TiSe2 (R-3m); r2SCAN+D4; fraction of incident solar radiation absorbed by a flat surface: 60 %; localized surface plasmon resonance quality factor −ε1/ε2 at 633 nm: 0.19; spectral reflectance at 633 nm: 46 %; variation of reflectance R with polarisation at 633 nm: 30 points
Au2Ag3Rb (Cmcm); r2SCAN meta-GGA; crystallographic density Dx: 9.24 g/cc; energy above the lowest-energy combination of other phases: 72 meV per atom; atomization energy per atom: 2.78 eV atom⁻¹; total DOS at the Fermi energy: 0.21 per eV per atom
Lu3Ga5O12 garnet; r2SCAN meta-GGA; total magnetic moment per atom: 0.00 μB per atom
Zn3Ge2As4P2H4 (I-42d); r2SCANh; heat of formation: -0.14 eV atom⁻¹
Hg3CrO6 (P3121); r2SCAN meta-GGA; heat of formation: -0.99 eV atom⁻¹
Sn3In4 (R-3m); r2SCAN, from the Fermi surface; mean plasma frequency: 8.62 eV
AlTcMoB2 (Cmcm); r2SCAN meta-GGA; heat of formation: -0.51 eV atom⁻¹
SnAl4Ga2LiAs7 (P3m1); r2SCAN meta-GGA; mean atomic volume: 23.0 Å³/atom
BeZn2O3 (Cmc21), temperature: 300, mass of: Be, mass: 24.3; Boltzmann equation in r2SCAN, with Be's mass set to 24.3; relative coherence contribution to the lattice thermal conductivity at 300 K (BTE, r2SCAN, one element's mass changed): 1.02 %; four-phonon scattering fraction for heat-carrying modes at 300 K from the Boltzmann transport equation with r2SCAN and an altered atomic mass for one element: 4.7 %; κ-weighted median phonon MFP at 300 K with mass substitution on one element (Boltzmann transport, r2SCAN meta-GGA): 167.4 nm; lattice thermal conductivity along the a axis at 300 K from the Boltzmann transport equation in r2SCAN with the atomic mass of one element changed: 18.57 W/mK; r2SCAN lattice thermal conductivity κ_lat in the b direction at 300 K from the Boltzmann transport equation with one element's mass altered: 20.88 W/mK; c-axis lattice thermal conductivity at 300 K from the Boltzmann transport equation in r2SCAN with the atomic mass of one element altered: 20.78 W/mK
Ga2ZnGeAs4 (I-42m), carriers: both; a thermal average over PBEsol's bands (fitted to HSE06's); n-type conductivity effective mass from HSE06 bands: 0.095 m_0
Mg3VO2N2 (R-3m); r2SCAN meta-GGA; heat of formation: -2.09 eV atom⁻¹
YZnGa2 (Cmcm); r2SCAN meta-GGA; total magnetic moment per atom: 0.00 μB per atom